Calculated properties

compound & symmetry & method & result \\
\hline
La4Ge3Si & Pmm2 & r2SCAN & ρλ figure of merit along the worst transport axis 55.0 ×10⁻¹⁶ Ω m²; spin polarization of the current 2 % \\
orthorhombic La₃Si₄ & Cmcm & r2SCAN & σ_abs/V for a small spherical nanoparticle in water at λ = 400–700 nm 14 μm²/μm³; σ_abs/V for a small spherical nanoparticle in water at λ = 700–1350 nm 3.7 μm²/μm³ \\
orthorhombic calcium zinc oxysulfide & Pnma & r2SCAN & atomic volume 17.6 Å³ per atom \\
Rb3AgPb2F9 & P-3m1 & r2SCAN & mean Rb Bader volume 28.7 Å³; mean Ag Bader volume 16.2 Å³; mean Pb Bader volume 19.6 Å³; mean F Bader volume 17.5 Å³ \\